HSE06 predicts that KLa2PTe2 (P-3m1) has a calculated bandgap of 1.14 eV.
r²SCAN gives Pt6IrRu7Sc13Si (P1, triclinic) a calculated bandgap of 0.00 eV.
HSE06 gives AgHoO2 (R-3m, rhombohedral) (remark: 4f levels left out) a calculated bandgap of 3.71 eV.
HSE06 predicts that ZnRb2Te2 (P42/mcm, tetragonal) has a calculated bandgap of 2.68 eV.
HSE06 with spin-orbit coupling gives bismuth orthoborate (BiBO3) (Cc, monoclinic) a calculated bandgap of 3.88 eV.
r²SCAN gives Sn2NaF5 (P42/nbc, tetragonal) a calculated bandgap of 3.85 eV.
HSE06 gives Al17Gd12Si3O45N3 (P1, triclinic) a calculated bandgap of 4.16 eV.
r²SCAN predicts that Hf2RhPdSnAs (R3m) has a calculated bandgap of 0.91 eV.
r²SCAN predicts that In2Sc4N3 (P-3m1, trigonal) has a calculated bandgap of 0.00 eV.
HSE06 predicts that Pd2GaAlGe4Ir4Te6 (P21) has a calculated bandgap of 0.77 eV.
r²SCAN predicts that InCo2Dy (Pmma, orthorhombic) (remark: 4f levels left out) has a calculated bandgap of 0.00 eV.
r²SCANh gives Ga8In9Cu18GdO36 (P-3m1, trigonal) a calculated bandgap of 1.66 eV.
HSE06 gives Sr23HgSi8O40 (Pmm2) a calculated bandgap of 4.09 eV.
HSE06 predicts that K2Br (P63/mmc) has a calculated bandgap of 0.00 eV.
evGW0 gives La4O4SeS2 (Amm2, orthorhombic) a calculated bandgap of 4.04 eV.
G0W0 with spin-orbit coupling gives InGa3As4 (I-42m) a calculated bandgap of 1.01 eV. In the lab, In0.25Ga0.75As (alloy, F-43m) shows a band gap of 1.18 eV (film, strained on GaAs, optical measurement).